r2SCAN + SOC predicts that α-Ta5Si3 in I4/mcm (r2SCAN structure) has a ballistic conductance per unit area across the (001) plane of 0.391 ×10¹⁵ S/m², a ballistic conductance per unit area across the (100) plane of 0.405 ×10¹⁵ S/m², a ballistic conductance per unit area across the (110) plane of 0.410 ×10¹⁵ S/m², a ballistic conductance per unit area across the (101) plane of 0.408 ×10¹⁵ S/m² and a ballistic conductance per unit area across the (111) plane of 0.414 ×10¹⁵ S/m².
LAK predicts that SrNi3Ge2 in P63/mmc (remark: not checked against measurements) has a ballistic conductance per unit area across the (0001) plane of 0.136 ×10¹⁵ S/m², a ballistic conductance per unit area across the (10-10) plane of 0.719 ×10¹⁵ S/m², a ballistic conductance per unit area across the (11-20) plane of 0.700 ×10¹⁵ S/m², a ballistic conductance per unit area across the (10-11) plane of 0.699 ×10¹⁵ S/m² and an average Sharvin conductance per unit area over all plane orientations of 0.568 ×10¹⁵ S/m².
r2SCAN + SOC gives TaCr2 in P63/mmc (r2SCAN structure) a ballistic conductance per unit area across the (0001) plane of 0.631 ×10¹⁵ S/m², a ballistic conductance per unit area across the (10-10) plane of 0.493 ×10¹⁵ S/m², a ballistic conductance per unit area across the (11-20) plane of 0.512 ×10¹⁵ S/m² and a ballistic conductance per unit area across the (10-11) plane of 0.525 ×10¹⁵ S/m².
r2SCAN + SOC predicts that Zr5CSb3 in P63/mcm (r2SCAN structure) has a ballistic conductance per unit area across the (0001) plane of 0.337 ×10¹⁵ S/m², a ballistic conductance per unit area across the (10-10) plane of 0.218 ×10¹⁵ S/m², a ballistic conductance per unit area across the (11-20) plane of 0.222 ×10¹⁵ S/m² and a ballistic conductance per unit area across the (10-11) plane of 0.302 ×10¹⁵ S/m².
LAK gives NaPd3Si2 in Imm2 (r2SCAN structure, axes c < a < b) a ballistic conductance per unit area across the (001) plane of 0.225 ×10¹⁵ S/m², a ballistic conductance per unit area across the (100) plane of 0.209 ×10¹⁵ S/m², a ballistic conductance per unit area across the (010) plane of 0.245 ×10¹⁵ S/m², a ballistic conductance per unit area across the (110) plane of 0.237 ×10¹⁵ S/m², a ballistic conductance per unit area across the (101) plane of 0.235 ×10¹⁵ S/m² and a ballistic conductance per unit area across the (011) plane of 0.235 ×10¹⁵ S/m².
DFT (r2SCAN) gives Pd5SnSi in P4/mmm (r2SCAN structure) a ballistic conductance per unit area across the (001) plane of 0.277 ×10¹⁵ S/m², a ballistic conductance per unit area across the (100) plane of 0.245 ×10¹⁵ S/m², a ballistic conductance per unit area across the (110) plane of 0.257 ×10¹⁵ S/m², a ballistic conductance per unit area across the (101) plane of 0.252 ×10¹⁵ S/m² and a ballistic conductance per unit area across the (111) plane of 0.252 ×10¹⁵ S/m².
r2SCAN + SOC predicts that Nb3Ru5B2 in P4/mbm (r2SCAN structure) has a ballistic conductance per unit area across the (001) plane of 0.386 ×10¹⁵ S/m², a ballistic conductance per unit area across the (100) plane of 0.102 ×10¹⁵ S/m², a ballistic conductance per unit area across the (110) plane of 0.102 ×10¹⁵ S/m², a ballistic conductance per unit area across the (101) plane of 0.373 ×10¹⁵ S/m² and a ballistic conductance per unit area across the (111) plane of 0.362 ×10¹⁵ S/m².
TASK predicts that tetragonal CaCu₂Si₂ (calcium copper silicide) in I4/mmm, No. 139 (remark: not checked against measurements) has a ballistic conductance per unit area across the (001) plane of 0.666 ×10¹⁵ S/m², a ballistic conductance per unit area across the (100) plane of 0.562 ×10¹⁵ S/m², a ballistic conductance per unit area across the (110) plane of 0.552 ×10¹⁵ S/m², a ballistic conductance per unit area across the (101) plane of 0.588 ×10¹⁵ S/m², a ballistic conductance per unit area across the (111) plane of 0.565 ×10¹⁵ S/m² and an average Sharvin conductance per unit area over all plane orientations of 0.604 ×10¹⁵ S/m².
r2SCAN + SOC gives Y3GaC in Pm-3m (r2SCAN structure) (remark: its Fermi surface is small, so slight doping could change this greatly) a ballistic conductance per unit area across the (001) plane of 0.0259 ×10¹⁵ S/m², a ballistic conductance per unit area across the (110) plane of 0.0238 ×10¹⁵ S/m² and a ballistic conductance per unit area across the (111) plane of 0.0241 ×10¹⁵ S/m².
DFT-PBEsol gives tetragonal CaPt₂Ge₂ (calcium platinum germanide) in P4/nmm, No. 129 (remark: not checked against measurements; the lattice has imaginary phonons at 295 K in one or more functionals) a ballistic conductance per unit area across the (001) plane of 0.196 ×10¹⁵ S/m², a ballistic conductance per unit area across the (100) plane of 0.709 ×10¹⁵ S/m², a ballistic conductance per unit area across the (110) plane of 0.704 ×10¹⁵ S/m², a ballistic conductance per unit area across the (101) plane of 0.661 ×10¹⁵ S/m², a ballistic conductance per unit area across the (111) plane of 0.677 ×10¹⁵ S/m² and an average Sharvin conductance per unit area over all plane orientations of 0.574 ×10¹⁵ S/m².
r2SCAN + SOC gives tetragonal MgPt₅As (magnesium platinum arsenide) in P4/mmm, No. 123 (crystal structure from r2SCAN) a ballistic conductance per unit area across the (001) plane of 0.378 ×10¹⁵ S/m², a ballistic conductance per unit area across the (100) plane of 0.423 ×10¹⁵ S/m², a ballistic conductance per unit area across the (110) plane of 0.437 ×10¹⁵ S/m², a ballistic conductance per unit area across the (101) plane of 0.425 ×10¹⁵ S/m² and a ballistic conductance per unit area across the (111) plane of 0.435 ×10¹⁵ S/m².
DFT-PBEsol predicts that tetragonal BaCu₂As₂ (barium copper arsenide) in I4/mmm, No. 139 (crystal structure from r2SCAN) has a ballistic conductance per unit area across the (001) plane of 0.395 ×10¹⁵ S/m², a ballistic conductance per unit area across the (100) plane of 0.558 ×10¹⁵ S/m², a ballistic conductance per unit area across the (110) plane of 0.551 ×10¹⁵ S/m², a ballistic conductance per unit area across the (101) plane of 0.545 ×10¹⁵ S/m² and a ballistic conductance per unit area across the (111) plane of 0.550 ×10¹⁵ S/m².
DFT-PBEsol predicts that hexagonal YNi₄B (yttrium nickel boride) in P6/mmm, No. 191 (crystal structure from r2SCAN) has a ballistic conductance per unit area across the (0001) plane of 0.630 ×10¹⁵ S/m², a ballistic conductance per unit area across the (10-10) plane of 0.339 ×10¹⁵ S/m², a ballistic conductance per unit area across the (11-20) plane of 0.341 ×10¹⁵ S/m² and a ballistic conductance per unit area across the (10-11) plane of 0.482 ×10¹⁵ S/m².
r2SCAN + SOC predicts that tetragonal LaCu₄P₃ (lanthanum copper phosphide) in P4/nmm, No. 129 (crystal structure from r2SCAN) has a ballistic conductance per unit area across the (001) plane of 0.172 ×10¹⁵ S/m², a ballistic conductance per unit area across the (100) plane of 0.215 ×10¹⁵ S/m², a ballistic conductance per unit area across the (110) plane of 0.232 ×10¹⁵ S/m², a ballistic conductance per unit area across the (101) plane of 0.225 ×10¹⁵ S/m² and a ballistic conductance per unit area across the (111) plane of 0.237 ×10¹⁵ S/m².
hybrid DFT (HSE06) predicts that orthorhombic Nb-Ga compound Nb₅Ga₁₃ in Cmmm, No. 65 (r2SCAN-relaxed structure, c < a < b) has a ballistic conductance per unit area across the (111) plane of 0.289 ×10¹⁵ S/m².
hybrid DFT (HSE06) predicts that Zr4CuP in P4/mcc (r2SCAN structure) has a ballistic conductance per unit area across the (001) plane of 0.483 ×10¹⁵ S/m², a ballistic conductance per unit area across the (100) plane of 0.340 ×10¹⁵ S/m², a ballistic conductance per unit area across the (110) plane of 0.350 ×10¹⁵ S/m², a ballistic conductance per unit area across the (101) plane of 0.452 ×10¹⁵ S/m² and a ballistic conductance per unit area across the (111) plane of 0.436 ×10¹⁵ S/m².
hybrid DFT (HSE06) gives rutile TaO₂ in P4₂/mnm, No. 136 (crystal structure from r2SCAN) (remark: the lattice has imaginary phonons at 295 K in one or more functionals) a ballistic conductance per unit area across the (001) plane of 0.819 ×10¹⁵ S/m², a ballistic conductance per unit area across the (100) plane of 0.287 ×10¹⁵ S/m², a ballistic conductance per unit area across the (110) plane of 0.289 ×10¹⁵ S/m², a ballistic conductance per unit area across the (101) plane of 0.746 ×10¹⁵ S/m² and a ballistic conductance per unit area across the (111) plane of 0.698 ×10¹⁵ S/m².
DFT (r2SCAN) predicts that orthorhombic SrCdGe (strontium cadmium germanide) in Pnma, No. 62 (r2SCAN-relaxed structure, b < a < c) (remark: its Fermi surface is small, so slight doping could change this greatly) has a ballistic conductance per unit area across the (001) plane of 0.0548 ×10¹⁵ S/m², a ballistic conductance per unit area across the (100) plane of 0.0353 ×10¹⁵ S/m², a ballistic conductance per unit area across the (010) plane of 0.0455 ×10¹⁵ S/m², a ballistic conductance per unit area across the (110) plane of 0.0434 ×10¹⁵ S/m², a ballistic conductance per unit area across the (101) plane of 0.0475 ×10¹⁵ S/m² and a ballistic conductance per unit area across the (011) plane of 0.0486 ×10¹⁵ S/m².
DFT-PBEsol predicts that orthorhombic Ca-Au compound CaAu in Cmcm, No. 63 (crystal structure from r2SCAN, cell edges a, c, b in order of increasing length) has a ballistic conductance per unit area across the (001) plane of 0.635 ×10¹⁵ S/m², a ballistic conductance per unit area across the (100) plane of 0.403 ×10¹⁵ S/m², a ballistic conductance per unit area across the (010) plane of 0.480 ×10¹⁵ S/m², a ballistic conductance per unit area across the (110) plane of 0.422 ×10¹⁵ S/m², a ballistic conductance per unit area across the (101) plane of 0.571 ×10¹⁵ S/m² and a ballistic conductance per unit area across the (011) plane of 0.620 ×10¹⁵ S/m².
hybrid DFT (HSE06) gives tetragonal Sr-Ni-Sn compound SrNiSn₃ in I4mm, No. 107 (crystal structure from r2SCAN) a ballistic conductance per unit area across the (001) plane of 0.311 ×10¹⁵ S/m², a ballistic conductance per unit area across the (100) plane of 0.397 ×10¹⁵ S/m², a ballistic conductance per unit area across the (110) plane of 0.397 ×10¹⁵ S/m², a ballistic conductance per unit area across the (101) plane of 0.394 ×10¹⁵ S/m² and a ballistic conductance per unit area across the (111) plane of 0.397 ×10¹⁵ S/m².
DFT-PBEsol predicts that tetragonal Mg-Al compound MgAl₂ in I4₁/amd, No. 141 (remark: not checked against measurements) has a ballistic conductance per unit area across the (001) plane of 0.947 ×10¹⁵ S/m², a ballistic conductance per unit area across the (100) plane of 1.02 ×10¹⁵ S/m², a ballistic conductance per unit area across the (110) plane of 1.06 ×10¹⁵ S/m², a ballistic conductance per unit area across the (101) plane of 1.02 ×10¹⁵ S/m², a ballistic conductance per unit area across the (111) plane of 1.06 ×10¹⁵ S/m² and an average Sharvin conductance per unit area over all plane orientations of 1.01 ×10¹⁵ S/m².
hybrid DFT (HSE06) predicts that tetragonal Ca-Ni-Sn compound CaNi₄Sn₂ in I4/mcm, No. 140 (crystal structure from r2SCAN) has a ballistic conductance per unit area across the (001) plane of 0.597 ×10¹⁵ S/m², a ballistic conductance per unit area across the (100) plane of 0.380 ×10¹⁵ S/m², a ballistic conductance per unit area across the (110) plane of 0.367 ×10¹⁵ S/m², a ballistic conductance per unit area across the (101) plane of 0.529 ×10¹⁵ S/m² and a ballistic conductance per unit area across the (111) plane of 0.483 ×10¹⁵ S/m².
DFT-PBEsol predicts that YPdGa in Pnma (r2SCAN structure, axes b < a < c) has a ballistic conductance per unit area across the (111) plane of 0.514 ×10¹⁵ S/m².
hybrid DFT (HSE06) predicts that hexagonal Lu-Au-In compound LuAuIn in P-62m, No. 189 (crystal structure from r2SCAN) has a ballistic conductance per unit area across the (0001) plane of 0.496 ×10¹⁵ S/m², a ballistic conductance per unit area across the (10-10) plane of 0.141 ×10¹⁵ S/m², a ballistic conductance per unit area across the (11-20) plane of 0.137 ×10¹⁵ S/m² and a ballistic conductance per unit area across the (10-11) plane of 0.454 ×10¹⁵ S/m².
DFT-PBEsol predicts that orthorhombic Ca₃Al₂Si₂ (calcium aluminum silicide) in Immm, No. 71 (r2SCAN-optimized geometry with lattice parameters a < b < c) has a ballistic conductance per unit area across the (001) plane of 0.0686 ×10¹⁵ S/m², a ballistic conductance per unit area across the (100) plane of 0.273 ×10¹⁵ S/m², a ballistic conductance per unit area across the (010) plane of 0.216 ×10¹⁵ S/m², a ballistic conductance per unit area across the (110) plane of 0.262 ×10¹⁵ S/m², a ballistic conductance per unit area across the (101) plane of 0.267 ×10¹⁵ S/m² and a ballistic conductance per unit area across the (011) plane of 0.213 ×10¹⁵ S/m².
DFT (r2SCAN) gives orthorhombic Ta₂NiSe₅ (r2SCAN-optimized geometry with lattice parameters a < b < c) (remark: without dispersion, so weakly bound layers or chains may lie too far apart) a ballistic conductance per unit area across the (001) plane of 0.0311 ×10¹⁵ S/m², a ballistic conductance per unit area across the (100) plane of 0.131 ×10¹⁵ S/m², a ballistic conductance per unit area across the (010) plane of 0.0191 ×10¹⁵ S/m², a ballistic conductance per unit area across the (110) plane of 0.127 ×10¹⁵ S/m², a ballistic conductance per unit area across the (101) plane of 0.128 ×10¹⁵ S/m² and a ballistic conductance per unit area across the (011) plane of 0.0291 ×10¹⁵ S/m².
r2SCAN + SOC predicts that NiAs-type PtBi in P63/mmc (remark: not checked against measurements) has a ballistic conductance per unit area across the (0001) plane of 0.622 ×10¹⁵ S/m², a ballistic conductance per unit area across the (10-10) plane of 0.723 ×10¹⁵ S/m², a ballistic conductance per unit area across the (11-20) plane of 0.742 ×10¹⁵ S/m², a ballistic conductance per unit area across the (10-11) plane of 0.693 ×10¹⁵ S/m² and an average Sharvin conductance per unit area over all plane orientations of 0.689 ×10¹⁵ S/m².
hybrid DFT (HSE06) predicts that pašavaite (Pd₃Pb₂Te₂) (crystal structure from r2SCAN, cell edges a, c, b in order of increasing length) has a ballistic conductance per unit area across the (001) plane of 0.154 ×10¹⁵ S/m², a ballistic conductance per unit area across the (100) plane of 0.231 ×10¹⁵ S/m², a ballistic conductance per unit area across the (010) plane of 0.226 ×10¹⁵ S/m², a ballistic conductance per unit area across the (110) plane of 0.234 ×10¹⁵ S/m², a ballistic conductance per unit area across the (101) plane of 0.204 ×10¹⁵ S/m² and a ballistic conductance per unit area across the (011) plane of 0.202 ×10¹⁵ S/m².
DFT (r2SCAN) gives tetragonal Hf-Pt compound Hf₂Pt₃ in I4/mmm, No. 139 (crystal structure from r2SCAN) (remark: the lattice has imaginary phonons at 295 K in one or more functionals) a ballistic conductance per unit area across the (001) plane of 0.435 ×10¹⁵ S/m², a ballistic conductance per unit area across the (100) plane of 0.583 ×10¹⁵ S/m², a ballistic conductance per unit area across the (110) plane of 0.619 ×10¹⁵ S/m², a ballistic conductance per unit area across the (101) plane of 0.581 ×10¹⁵ S/m² and a ballistic conductance per unit area across the (111) plane of 0.617 ×10¹⁵ S/m².
r2SCAN + SOC predicts that 4H-Ag (crystal structure from r2SCAN) has a ballistic conductance per unit area across the (0001) plane of 0.848 ×10¹⁵ S/m², a ballistic conductance per unit area across the (10-10) plane of 0.855 ×10¹⁵ S/m², a ballistic conductance per unit area across the (11-20) plane of 0.911 ×10¹⁵ S/m² and a ballistic conductance per unit area across the (10-11) plane of 0.859 ×10¹⁵ S/m².
DFT (r2SCAN) gives ZrNi2Al5 in I4/mmm (r2SCAN structure) a ballistic conductance per unit area across the (001) plane of 0.300 ×10¹⁵ S/m², a ballistic conductance per unit area across the (100) plane of 0.514 ×10¹⁵ S/m², a ballistic conductance per unit area across the (110) plane of 0.521 ×10¹⁵ S/m², a ballistic conductance per unit area across the (101) plane of 0.501 ×10¹⁵ S/m² and a ballistic conductance per unit area across the (111) plane of 0.513 ×10¹⁵ S/m².
DFT-PBEsol gives hexagonal La-Ru-Pb compound La₅RuPb₃ in P6₃/mcm, No. 193 (crystal structure from r2SCAN) a ballistic conductance per unit area across the (0001) plane of 0.296 ×10¹⁵ S/m², a ballistic conductance per unit area across the (10-10) plane of 0.154 ×10¹⁵ S/m², a ballistic conductance per unit area across the (11-20) plane of 0.155 ×10¹⁵ S/m² and a ballistic conductance per unit area across the (10-11) plane of 0.248 ×10¹⁵ S/m².